Simulation summary

Formula & Space group & System & Theory & Result \\
\hline
BaSrZn2In2 & P-3m1 & - & PET-OMat-S (machine-learned potential) & mean atomic volume 29.6 Å^3/atom \\
orthorhombic As4 Ba2 Mn1 O2 Ti3 & Fmmm & - & r²SCAN & net magnetic moment μ 0.36 μB/atom \\
SiBiTe3 & R-3 & - & SCAN+rVV10 & enthalpy of formation -0.13 eV/atom \\
rhombohedral C5 Si2 Ti1 W2 & R3m & +3% [0001] uniaxial strain, lateral dimensions fixed & HSE12s+SOC & DOS within ~0.2 eV of E_F 0.280 states/eV per atom \\